DFT results

With DFT (PBEsol), we obtain for tetragonal PdNa₃ (No. 139) a lowest optical phonon at the zone centre (negative if imaginary) of 81.06 cm⁻¹.
With r2SCAN meta-GGA, we obtain for tetragonal RuMo₂ (No. 139) an energy of formation of 0.22 eV/atom.